DFT results

| Crystal | Space group | System | Functional | Result |
|---|---|---|---|---|
| PtPbCSn | P3m1 | - | MACE-MPA-0 (machine-learned potential) | K0 64 GPa |
| Ga2BP2Sb | P3m1 | - | DFT (PBE) | DOS near EF (about ±0.2 eV) 0.138 states/eV per atom |
| SnSi2 | I-4m2 | - | HSE06@PBE | calculated minimum direct band gap 0.759 eV |
| CrInF5 | Immm | - | DFT (PBEsol) | enthalpy of formation -2.25 eV atom⁻¹ |
| Cu2In3Sn | Amm2 | under 3 GPa | r2SCAN meta-GGA | (V − V0)/V0 -4.491 % |
| Mo3Cr3Sn2 | R32 | - | PET-OMat-S (machine-learned potential) | K0 146 GPa |
| GeSi7C8 | P3m1 | +1.5% strain along the [0001] axis, no transverse cell relaxation | HSE06@PBE | calculated bandgap 2.83 eV |
| LiAgC12 | P6/mmm | - | DFT (PBE) | mean atomic volume 13.2 Å3/atom |
| Hg4S3Te | I-42m | - | PET-MAD-S 1.6 (machine-learned potential) | mean atomic volume 28.3 Å3/atom |
| WSeTe | - | nanosheet, both in-plane lattice constants changed by +2.4% | HSE06@PBE | calculated minimum direct band gap 1.498 eV |
| Sn3N4 | P31c | - | r2SCAN meta-GGA | lowest Γ-point phonon frequency excluding acoustic modes (imaginary reported as negative) 68.40 cm^-1 |
| InBNSb | R3m | - | DFT (PBE) | mean atomic volume 17.8 Å3/atom |
| Ga2AlAs3 | P3m1 | -1.2% (0001) biaxial strain | GLLB-SC | electron effective mass 0.08 m0 |
| TiSiO4 | Cmmm | - | PBE+U | mean atomic volume 9.4 Å3/atom |
| Ga2AlInSe6 | Cm | - | SevenNet-l3i5 (machine-learned potential) | enthalpy of formation -0.56 eV atom⁻¹ |
| TaSbO5 | Cmcm | - | DFT (PBE) | calculated bandgap 2.03 eV |